DFT results

## tungsten boride W2B3 (space group Imm2)
r2SCAN+SOC results
remark: doubtful: it includes the strain energy of another functional's geometry
E_f: -0.28 eV/atom

## Ti-Pt-Zn compound Ti2Pt3Zn (space group C2/m)
SOGGA results
remark: doubtful: it includes the strain energy of another functional's geometry
E_f: -0.83 eV/atom